Computed values

surface reaction Ta(CH3CH(CH2)CH3)Br4(ads) → Ta(CH3C(CH2)CH3)Br4(ads) + H(ads) on Al-terminated Al3Ta(110); rev-vdW-DF2 (remark: this method missed its lab check; the barrier may be too low, as DFT didn't follow the whole path); activation energy from the adsorbed reactant: 1.43 eV
the Σ3 (110)/(114)[1-10] asymmetric tilt grain boundary in rock-salt TiN; r²SCAN + Landauer transport (remark: this method missed its lab check on pure metals' clean boundaries; may not be converged); specific resistance: 1.46 fΩ m²; mean electron reflection probability for incidence from the (110) grain: 65.1 %; mean electron reflection probability for incidence from the (114) grain: 63.4 %; Landauer G/A: 0.4394 ×10¹⁵ S/m²